Computed values

Compound & Symmetry & Case & Theory & Remark & Result \\
\hline
gas-phase dissociative ionization e⁻ + Co(EtCp)H → Co(EtCp)⁺ + H + 2 e⁻ & - & - & PBE0-D3(BJ)//ωB97X-D3(BJ) & not checked against measurements & thermodynamic threshold (T = 0 K) 9.40 eV \\
the reaction TiH(NH2)F* → TiH(NH2)* + F* on N/Ti-terminated TiN(100) & - & - & harmonic transition-state theory on RPBE//rev-vdW-DF2 & - & decadic logarithm of the forward rate coefficient in s⁻¹ at 200 °C -3.9; decadic logarithm of the forward rate coefficient in s⁻¹ at 300 °C -1.0; decadic logarithm of the forward rate coefficient in s⁻¹ at 400 °C 1.0; 300 °C reverse rate constant per site at unit coverages, log10(k/s⁻¹) 6.8 \\
Si$_{3}$N$_{4}$(0001) (β phase, NH$_{2}$: 6.0 nm⁻², NH: 6.0 nm⁻²) & - & surface N atom (bonded to 2 H, and to Mo of the adsorbate; donating 2 H bonds to N; 1.0 Å above the adsorbate-free surface's top heavy atom) beside reacted MoF6 (split into F5H2MoN (with NH2 from the slab, with no bond to the surface) and F (on Si)), adsorption density 0.67 nm⁻² & r²SCAN on r²SCAN+rVV10 geometries & other products may be lower; less sure, as electrons probably drifted into a level that the hole pulls down & Bader atomic charge q(N) in the core-hole final state, hole charge counted -1.23 e \\
gaseous Ni(acac)2 & - & name: bis(acetylacetonato)nickel & ωB97M-V//ωB97X-D3(BJ) & a ground state's spin is unsure; spin-contaminated & ΔE$_{elec}$(triplet − singlet) 0.03 eV \\
zinc blende BP & - & C at an interstitial site ($\mathrm{C_{i}}$), defect charge +1, spin moment 1 μ$_{B}$, 1×10²⁰ defects per cm³, phonon-electron scattering not included & HSE06 (partly with r²SCAN force constants) + T-matrix and Boltzmann transport & the same calculation in r2SCAN missed its lab check on dopants that give free carriers; leaves out scattering by the defect's spin or reorientation; from a small supercell, whose images affect the defect strongly & average phonon-defect scattering rate at 1.5 THz 0.15 ns⁻¹; average phonon-defect scattering rate at 2 THz 0.53 ns⁻¹; average phonon-defect scattering rate at 3 THz 3.7 ns⁻¹; average phonon-defect scattering rate at 4 THz 20 ns⁻¹; average phonon-defect scattering rate at 6 THz 140 ns⁻¹; average phonon-defect scattering rate at 8 THz 110 ns⁻¹ \\
reaction AlH(NCO)(g) → Al(NCO)(g) + H(g) & - & - & ωB97M-V//ωB97X-D3(BJ) & not checked against measurements & energy required to break the bond at T = 0 K 1.41 eV \\
aqueous-phase ligand substitution [Cu(H$_{2}$O)$_{6}$]²⁺ + C$_{3}$H$_{5}$NO$_{2}$S²⁻ → [Cu(C$_{3}$H$_{5}$NO$_{2}$S)(H$_{2}$O)$_{3}$] + 3 H$_{2}$O & - & ligand, in any protonation state: L-cysteinate & ωB97M-V/C-PCM//B3LYP-D4 with no outer waters & the same calculation in ωB97M-V/SMD missed its lab check & log K for binding at 25 °C 35.9 \\
amorphous multicomponent oxide with In, Ga and Zn cations in a mole ratio of 3:2:1 & - & O atom (bonded to 2 In, 1 Ga and 1 Zn; 2.40 Å from the defect) at an O vacancy holding one H (charge +1; as H on metal; the missing O was bonded to 2 In and 2 Ga; nearest metals In at 2.0 Å, Ga at 2.3 Å, In at 2.3 Å, Ga at 2.4 Å and In at 2.9 Å) & HSE06 on r²SCAN geometries & such values missed their lab check; a learned potential made the glass & ¹⁷O NMR quadrupolar coupling parameter C_Q 2.90 MHz \\
clean Mo(110) & - & ordered monolayer of the phosphonic acid C4H11O3P (R-PO(OH)2 → RPO3H* + ½ H2, R = butyl) & optB88-vdW on rev-vdW-DF2 geometries & this kind of calculation missed its lab check & surface density that minimises the energy per adsorbed molecule (3.58, 4.09 and 4.77 compared) 4.77 molecules/nm² \\
alpha-Ge & - & substitutional Ni dopant ($\mathrm{Ni_{Ge}}$), N↑ − N↓ equivalent to 1 μB at q = -1 and 2 μB at q = -2 & HSE06 hybrid DFT & the spin is unsure & ΔQ (-1/-2) 2.23 amu^½ Å; largest shift in atomic position between the relaxed -1 and -2 charge states 0.08 Å \\
Cu2Cd Laves phase & P63/mmc & r2SCAN structure & r2SCAN meta-GGA & - & product of bulk resistivity and electron mean free path for current along a, with constant mean free path 8.94 ×10⁻¹⁶ Ω m²; resistivity–mean free path product for transport along c, constant-λ approximation 10.9 ×10⁻¹⁶ Ω m²; ρλ product (constant mean free path, from the direction-averaged conductivity) 9.50 ×10⁻¹⁶ Ω m² \\
Al3Sc & Pm-3m & L12 structure, in tension along [110], other stresses relaxed & r2SCAN meta-GGA & - & strain perpendicular to both the pulling direction and [001] at 15% axial extension -2.0 %; strain perpendicular to both the pulling direction and [001] at 17.5% axial extension -2.2 %; strain perpendicular to both the pulling direction and [001] at 20% axial extension -2.4 %; strain perpendicular to both the pulling direction and [001] at 22.5% axial extension -1.2 % \\
4H-SiC & P6$_{3}$mc & Mg–vacancy defect pair ($\mathrm{Mg_{Si}}$–$\mathrm{V_{Si}}$), 4H polytype, charge +1, spin 3/2, on the quasi-cubic site of Si and the quasi-cubic site of Si, about C1 symmetry, nucleus: Si with 4 C at 1.85 to 1.90 Å, 1.85 Å from the atom with the most spin & PBEsol on HSE06 geometries & a state with opposed spins is lower; the ground state is unsure & site spin magnetisation (Voronoi-cell integration) 0.022 electrons \\
•C≡Si_3 centre near the polar-face 4H-SiC/SiO$_{2}$ interface & - & 0.8 Å into the 4H-SiC from interface 2, the C face, (000-1), of 4H-SiC against SiO2, total charge 0, reaction: C-H + H2O → C-OH + H2 & HSE06 hybrid DFT & one path at one site in one model; an end point may not be fully relaxed; more than one step, with one saddle converged; the path dips below its end; not checked against measurements & E$_{a}$,rev 1.99 eV \\
NiAl & Pm-3m & one S atom captured by the Ni monovacancy, S neighbouring 8 Al and 6 Ni, vacancy creation included, S from H$_{2}$S precursor giving off H$_{2}$, Ni removed to its elemental phase & RPBE on rescaled r²SCAN geometries & not checked against measurements & solution energy without ZPE correction 2.80 eV; energy of solution corrected for zero-point vibrations using r2SCAN frequencies 2.70 eV \\
3-cation-layer free-standing (0001) slab of hexagonal wurtzite GaN (P63mc) & - & 2×2 slab, F⁻ on the positive side and H⁺ on the negative side, each at a coverage of 3 per 35 Å² & PBEsol on r²SCAN+rVV10 geometries & not checked against measurements; sensitive to the arrangement of H & vacuum level difference between the polar faces (positive minus negative) 3.15 eV \\
gaseous GaF3(thf) & - & name: trifluoro(tetrahydrofuran)gallium & binary-encounter-Bethe (BEB) theory on Hartree-Fock orbitals with an ωB97M-V threshold & not checked against measurements & electron-impact total ionization cross section (TICS) at 100 eV 15.2 Å²; electron-impact total ionization cross section (TICS) at 200 eV 13.4 Å²; electron-impact total ionization cross section (TICS) at 500 eV 8.63 Å²; electron-impact total ionization cross section (TICS) at 1000 eV 5.48 Å² \\
amorphous oxide of In and Zn in the atomic ratio 2:1 & - & O atom (bonded to 3 In and 1 Zn; 2.95 Å from the defect) at an O vacancy holding one H (charge -1; as H on metal; the missing O was bonded to 3 In and 1 Zn; nearest metals In at 1.8 Å, In at 2.0 Å, Zn at 2.1 Å, In at 3.2 Å and In at 3.4 Å) & r2SCAN meta-GGA & such values missed their lab check; a learned potential made the glass; it may ionize in a larger cell; metals trap two of the electrons, and in HSE06 such forms are almost never as stable as charge +1; includes a lasting rearrangement of the glass & ¹⁷O NMR quadrupolar coupling parameter C_Q 2.30 MHz; asymmetry parameter η of the electric field gradient tensor 0.21 \\
pre-reaction complex of the gas-phase protolysis Al(C$_{2}$H$_{5}$)$_{3}$ + HCOOH → Al(C$_{2}$H$_{5}$)$_{2}$(HCOO) + C$_{2}$H$_{6}$ & - & spin-zero state & r²SCAN-D4//ωB97X-D3(BJ) & not checked against measurements & enthalpy minus the summed enthalpies of the isolated reactants, all at 298 K -88.3 kJ mol⁻¹ \\
Ag on Pd's site beside a vacancy of Se in free-standing monolayer PdSe2 (pentagonal) & - & - & r²SCAN+rVV10 & a lower bound, as the guest's own compounds aren't counted; not checked against measurements & energy of formation when neutral, selenium-rich, taking silver from its fcc crystal 2.21 eV; energy of formation when neutral, palladium-rich, taking silver from its fcc crystal 2.46 eV \\
loss of one H atom from adsorbed CHCHO to the W(110) surface, leaving CHCO* and H* & - & - & harmonic transition-state theory on RPBE//rev-vdW-DF2 & - & decadic logarithm of the forward rate coefficient in s⁻¹ at 200 °C 8.7; decadic logarithm of the forward rate coefficient in s⁻¹ at 300 °C 9.4; decadic logarithm of the forward rate coefficient in s⁻¹ at 400 °C 10.0; 300 °C reverse rate constant per site at unit coverages, log10(k/s⁻¹) 2.3 \\
gas-phase reaction BF3(NH3) → BF3 + NH3 & - & - & a collision-limit estimate on r²SCAN-D4//PBE0-D3(BJ) & not checked against measurements & common logarithm of an upper bound on the high-pressure-limit rate constant in s⁻¹ at 200 °C 7.9; common logarithm of an upper bound on the high-pressure-limit rate constant in s⁻¹ at 300 °C 9.6; common logarithm of an upper bound on the high-pressure-limit rate constant in s⁻¹ at 400 °C 10.7 \\
c-Si & - & substitutional Te dopant ($\mathrm{Te_{Si}}$) & r2SCAN meta-GGA & may be far off, from a poor partition & net atomic charge of Te from Bader analysis, defect charge state +2 -0.64 e; net atomic charge of Te from Bader analysis, defect charge state +1 -0.55 e; net atomic charge of Te from Bader analysis, defect charge state 0 -0.50 e \\
short-circuited Mo(110)/wurtzite Al$_{0.67}$Sc$_{0.33}$N(0001)/Mo(110) capacitor & - & 8 cation planes thick, ordered alloy with zigzag chains of the rarer cation, bcc Mo strained to fit the film, abrupt single-domain model, with 1 N added for each outermost cation at its top interface, polarized away from the top interface, planes counted from the interface that the polarization points away from & r²SCAN+rVV10 & not checked against measurements; an electrode reconstructed & electronic density of states D(E$_{F}$) in cation layer 7 0.010 per eV per cation; electronic density of states D(E$_{F}$) in cation layer 8 0.049 per eV per cation \\
gas-phase reaction Ge(iPr)4 → GeH(iPr)3 + propene & - & - & ωB97M-V//PBE0-D3(BJ) & not checked against measurements & enthalpy of activation at 298 K (one step) 380.4 kJ mol⁻¹; single-step barrier height in Gibbs free energy at 298 K and 1 bar 376 kJ mol⁻¹; single-step barrier height in Gibbs free energy at 500 K and 1 bar 372 kJ mol⁻¹; single-step barrier height in Gibbs free energy at 700 K and 1 bar 368 kJ mol⁻¹ \\
Al$_{2}$Ti & Cmmm & Al-rich by 0.2 at.%, lattice parameter a smaller than b & RPBE + dilute-defect thermodynamics & the same calculation in r2SCAN missed its lab check on diffusion in compounds & E$_{a}$,eff for V_Al-mediated diffusion along [001] at 300 °C (formation + migration) 2.92 eV; Arrhenius activation energy of D$_{c}$ for the Al antisite-vacancy pair at 300 °C, including defect formation and migration 3.12 eV; Arrhenius activation energy of D$_{c}$ for the Ti antisite-vacancy pair at 300 °C, including defect formation and migration 5.22 eV; c-axis effective activation energy for diffusion mediated by Al interstitials at 300 °C, E$_{f}$ + E$_{m}$ 3.30 eV \\
neutral In atom interacting with a neutral Cs atom in vacuum & - & lowest electronic state found, head-on collision, vs. center-of-mass energy & scalar-relativistic ωB97M-V & not checked against measurements & distance of closest approach at 1 eV 2.546 Å; distance of closest approach at 3 eV 2.295 Å; distance of closest approach at 10 eV 1.951 Å; distance of closest approach at 30 eV 1.621 Å; distance of closest approach at 100 eV 1.277 Å; distance of closest approach at 300 eV 1.007 Å \\
gaseous IrCp(PMe3) & - & name: (cyclopentadienyl)(trimethylphosphine)iridium & r²SCAN-D4//ωB97X-D3(BJ) & the singlet is spin-contaminated, so the true gap is probably about twice this & relative electronic energy of the singlet (triplet = 0) 0.20 eV \\
CCHCHCHCHC adsorbed on Ru(0001) & - & - & rev-vdW-DF2 & this method missed its lab check & energy of formation from CH$_{4}$(g) and H$_{2}$(g) 4.92 eV \\
Al(SiH$_{3}$)⁺ formation from gas-phase AlH(SiH$_{3}$) (e⁻ + AlH(SiH$_{3}$) → Al(SiH$_{3}$)⁺ + H + 2e⁻) & - & - & ωB97M-V//ωB97X-D3(BJ) & not checked against measurements & thermodynamic threshold (T = 0 K) 9.38 eV \\
dissociative electron attachment to gas-phase Ru(CO)$_{4}$(N$_{2}$) producing Ru(CO)$_{4}$⁻ and N$_{2}$ & - & - & r²SCAN-D4//ωB97X-D3(BJ) & not checked against measurements & thermodynamic threshold (T = 0 K) -1.69 eV \\
heavily doped InGaZnO$_{4}$ (R3m) in which 1.4×10²¹ niobium atoms per cm³ replace 11.1% of the zinc atoms & - & charge-neutral periodic doped supercell, Ga and Zn in different crystal layers, at the pristine r2SCAN lattice parameters & r2SCAN meta-GGA & not checked against measurements & average linear lattice expansion if the cell were free to relax 0.507 %; stress-free strain along c 0.712 %; fractional change in lattice spacing normal to c if the supercell were relaxed 0.404 %; solute lattice expansion coefficient (linear strain per solute number density) 3.72 Å³; calculated ΔE$_{g}$ from dopant-induced strain only -0.064 eV \\